Calculations on trigonal WSn₄C₅ in P3m1, trigonal with BEEF-vdW yield a DOS within ~0.2 eV of E_F of 0.278 states/eV per atom.
With r²SCAN, we obtain for rhombohedral Mg₂In₃ in R-3m, rhombohedral (-1.5% (11-20) biaxial strain) a DOS within ~0.2 eV of E_F of 0.330 states/eV per atom and a mean in-plane stress σ_∥ (positive = tensile) of -1.164 GPa.